Simulation summary

α-cristobalite SiO2(101) with 4.9 Si-H per nm², C atom (in C2H5O2; bonded to 3 H and C) of reacted acetic acid (turned into C2H5O2 (with H from the slab, on Si)), coverage 0.61 per nm² by PBEsol ΔSCF on r2SCAN+rVV10 geometries (remark: not checked against measurements; other products may be lower) -> C 1s binding energy shift relative to C bonded to 3 H and C in gas-phase AcOH -1.09 eV
4H-SiC [P63mc], B on C's site next to Si on C's site, 4H polytype, charge -1, on the C site with 4 Si at 1.89 Å, atom: C with 4 Si at 1.85 to 1.89 Å, 3.1 Å from the defect by r2SCAN ΔSCF (remark: such values missed their lab check) -> C 1s core-level shift relative to the same site in the perfect crystal -0.56 eV, ΔEB(C 1s) relative to the perfect-crystal C site average -0.53 eV, C 1s initial-state CLS vs. the equivalent site in defect-free bulk -0.55 eV, core-hole screening component of the carbon 1s XPS chemical shift vs. the same crystallographic site in the defect-free crystal -0.01 eV
fluorinated bixbyite In2O3(111) surface (3.4 bridging F/nm²), C atom (in C5HF6O2; bonded to O and 2 C; one of 2 alike) of reacted hexafluoroacetylacetone (enol) (split into C5HF6O2 (on In) and H (on O)), adsorbed at an areal density of 0.56/nm² by PBEsol ΔSCF on r2SCAN+rVV10 geometries (remark: not checked against measurements; other products may be lower; less sure, as electrons probably drifted into a level that the hole pulls down) -> core-level C 1s binding-energy shift (relative to C bonded to O and 2 C in gaseous Hhfac, a mean over 2 such atoms) -1.42 eV
Cl-terminated Si0.5Ge0.5(100)-(2×1) (one Cl per dimer atom), C atom (bonded to H and 2 C; one of 5 alike) of intact adsorbed aniline, adsorbed at an areal density of 0.82/nm² by r2SCAN ΔSCF on r2SCAN+rVV10 geometries (remark: not checked against measurements; one random arrangement of the alloy) -> C 1s binding energy shift referenced to the C bonded to H and 2 C in gas-phase C6H5NH2, average of 5 such atoms 0.41 eV, initial-state part of the C 1s shift (relative to C bonded to H and 2 C in gaseous aniline, a mean over 5 such atoms) 1.62 eV, final-state (screening) part of the C 1s shift (relative to C bonded to H and 2 C in gaseous aniline, a mean over 5 such atoms) -1.21 eV